Simulation summary

Formula, Symmetry, Theory, Remark, Result
Pd2HfSr, P4/mmm, r2SCAN, -, "ρab (phonon-limited, 300 K) 14.02 μΩ cm; 300 K lattice-scattering resistivity along c 21.17 μΩ cm; e-ph coupling constant 0.255; electronic mean free path at T = 300 K 9.625 nm"
MnPt2, Immm, r2SCAN+rVV10, not the ground state, net magnetization 1.4 μ_B/atom